{"compound": "Pt4GeSi3", "space_group": "Pm", "method": "revPBE", "N(E) within ~0.2 eV of E_F [states/eV per atom]": 0.250}
{"compound": "Sb2S", "space_group": "P4/nmm", "method": "PBE+D3(BJ)", "N(E) within ~0.2 eV of E_F [states/eV per atom]": 0.515}
{"compound": "HfTi3N4", "space_group": "C2/m", "system": "+1.5% biaxial strain in the (001) plane", "method": "r2SCAN meta-GGA", "N(E) within ~0.2 eV of E_F [states/eV per atom]": 0.434, "E_strain [meV atom⁻¹]": 7.868, "mean in-plane normal stress in the tension-positive convention [GPa]": 8.304}
{"compound": "TaWCN", "space_group": "R3m", "system": "+1.5% uniaxial strain along [0001]", "method": "DFT (PBEsol)", "N(E) within ~0.2 eV of E_F [states/eV per atom]": 0.310, "⟨v_F⟩ [10⁵ m/s]": 6.764, "E_strain [meV atom⁻¹]": 2.267, "σ_uniaxial (tensile > 0) [GPa]": 4.619}
{"compound": "TiMoCSn", "space_group": "Pmm2", "system": "at 3 GPa", "method": "DFT (PBEsol)", "N(E) within ~0.2 eV of E_F [states/eV per atom]": 1.022}
{"compound": "AgPd3Zn4", "space_group": "R-3m", "system": "at 6 GPa", "method": "r2SCAN meta-GGA", "N(E) within ~0.2 eV of E_F [states/eV per atom]": 0.341}
{"compound": "Ti2NBr", "space_group": "P-6m2", "system": "-1% biaxial strain in the (0001) plane", "method": "DFT (PBEsol)", "N(E) within ~0.2 eV of E_F [states/eV per atom]": 0.561, "⟨v_F⟩ [10⁵ m/s]": 2.979, "E_strain [meV atom⁻¹]": 3.110, "mean in-plane normal stress in the tension-positive convention [GPa]": -3.848}
{"compound": "NbMoGe2Si2", "space_group": "F222", "system": "-1.5% uniaxial strain along [100]", "method": "r2SCAN meta-GGA", "N(E) within ~0.2 eV of E_F [states/eV per atom]": 0.411, "E_strain [meV atom⁻¹]": 3.523, "σ_uniaxial (tensile > 0) [GPa]": -5.051}
{"compound": "HfTi3Si4", "space_group": "Pm", "system": "+1% biaxial strain in the (001) plane", "method": "rSCAN", "N(E) within ~0.2 eV of E_F [states/eV per atom]": 0.271}
{"compound": "BaAg5", "space_group": "P6/mmm", "system": "on the lattice of BaSn5", "method": "DFT (PBEsol)", "N(E) within ~0.2 eV of E_F [states/eV per atom]": 0.427}
{"compound": "half-Heusler NbCoSb", "system": "+2.4% biaxial strain in the (001) plane, other dimensions held", "method": "DFT-LDA", "remark": "doubtful: the average over energy may be far from the value at the Fermi level itself, and can even change the other way", "N(E) within ~0.2 eV of E_F [states/eV per atom]": 1.595}
{"compound": "ZrSeTe", "system": "isolated sheet, -2% biaxial strain in its plane", "method": "DFT (PBEsol)", "N(E) within ~0.2 eV of E_F [states/eV per atom]": 0.298}
{"compound": "Si2CGe", "space_group": "P3m1", "method": "DFT (PBEsol)", "N(E) within ~0.2 eV of E_F [states/eV per atom]": 0.168}
{"compound": "Li2PtGa", "space_group": "F-43m", "system": "+3% biaxial strain in the (110) plane, other dimensions held", "method": "r2SCAN meta-GGA", "N(E) within ~0.2 eV of E_F [states/eV per atom]": 0.337, "⟨v_F⟩ [10⁵ m/s]": 8.713}
{"compound": "Cr3FeSi4", "space_group": "R3", "system": "+2.4% biaxial strain in the (0001) plane", "method": "DFT-LDA", "N(E) within ~0.2 eV of E_F [states/eV per atom]": 1.260, "highest spin magnetic moment among all atomic sites [μB]": 0.000}
{"compound": "SrZn2N2", "space_group": "P2/m", "system": "+1.6% uniaxial strain along [100]", "method": "DFT-LDA", "N(E) within ~0.2 eV of E_F [states/eV per atom]": 0.206}
{"compound": "KSb2", "space_group": "Fd-3m", "system": "on the lattice of KBi2", "method": "r2SCAN meta-GGA", "remark": "doubtful", "N(E) within ~0.2 eV of E_F [states/eV per atom]": 0.829}
{"compound": "LaCu2", "space_group": "P6/mmm", "method": "r2SCAN meta-GGA", "N(E) within ~0.2 eV of E_F [states/eV per atom]": 0.599, "⟨v_F⟩ [10⁵ m/s]": 5.614}
{"compound": "TiHfC2", "space_group": "R-3m", "method": "rSCAN", "N(E) within ~0.2 eV of E_F [states/eV per atom]": 0.129}
{"compound": "Sn5Bi3", "space_group": "R3m", "method": "PBE+D3", "N(E) within ~0.2 eV of E_F [states/eV per atom]": 0.499}
{"compound": "Pb5C3Ge2", "space_group": "P3m1", "system": "at 0.5 GPa", "method": "optB86b-vdW", "N(E) within ~0.2 eV of E_F [states/eV per atom]": 0.209}
{"compound": "AgAl3", "space_group": "C2/m", "system": "+1.6% biaxial strain in the (001) plane", "method": "WC", "remark": "doubtful: the k-mesh, or the interpolation on it, may be too coarse", "N(E) within ~0.2 eV of E_F [states/eV per atom]": 0.317}
{"compound": "NbPtSe2Te2", "space_group": "Pm", "method": "DFT-LDA", "N(E) within ~0.2 eV of E_F [states/eV per atom]": 0.617}
{"compound": "In2GaNAs2", "space_group": "P3m1", "method": "DFT (PBEsol)", "N(E) within ~0.2 eV of E_F [states/eV per atom]": 0.158}
{"compound": "ZrMoN2", "space_group": "P-6m2", "system": "+1.5% biaxial strain in the (0001) plane, other dimensions held", "method": "DFT (PBEsol)", "N(E) within ~0.2 eV of E_F [states/eV per atom]": 0.259, "⟨v_F⟩ [10⁵ m/s]": 2.341, "E_strain [meV atom⁻¹]": 9.629, "mean in-plane normal stress in the tension-positive convention [GPa]": 9.741}
{"compound": "Pd5CoSi2Ge", "space_group": "Amm2", "method": "DFT (PBE)", "N(E) within ~0.2 eV of E_F [states/eV per atom]": 0.454}
{"compound": "Ca2AsVO6", "space_group": "I4/m", "method": "DFT (PBE)", "N(E) within ~0.2 eV of E_F [states/eV per atom]": 0.412, "spin polarization near the Fermi level [%]": 96.13, "highest spin magnetic moment among all atomic sites [μB]": 1.758}
{"compound": "L12 Ni3Pd", "space_group": "Pm-3m", "method": "r2SCAN meta-GGA", "N(E) within ~0.2 eV of E_F [states/eV per atom]": 1.261, "spin polarization near the Fermi level [%]": -79.35, "isotropic shear modulus μ (Hill approximation) [GPa]": 88.98, "Young's modulus E in the Hill approximation [GPa]": 233.2, "elastic constant C11 [GPa]": 288.7, "elastic constant C12 [GPa]": 163.1}
{"compound": "Ge2Ti2Te5", "space_group": "P-3m1", "system": "+1.5% biaxial strain in the (11-20) plane, other dimensions held", "method": "rev-vdW-DF2", "N(E) within ~0.2 eV of E_F [states/eV per atom]": 0.731, "E_strain [meV atom⁻¹]": 3.107, "mean in-plane normal stress in the tension-positive convention [GPa]": 1.231}
{"compound": "NaCl-type InTe", "method": "DFT (PBEsol)", "N(E) within ~0.2 eV of E_F [states/eV per atom]": 0.502, "⟨v_F⟩ [10⁵ m/s]": 9.314}
{"compound": "KCdI3", "space_group": "Pm-3m", "method": "WC", "N(E) within ~0.2 eV of E_F [states/eV per atom]": 0.356}
{"compound": "AuBiTe2", "space_group": "P3m1", "method": "r2SCAN meta-GGA", "N(E) within ~0.2 eV of E_F [states/eV per atom]": 0.250, "⟨v_F⟩ [10⁵ m/s]": 4.608}